Task: estimate the r2SCAN result for the (01-12) surface of trigonal intermetallic Fe7Ni2 in P-3m1, No. 164.
Answer: electron work function 4.40 eV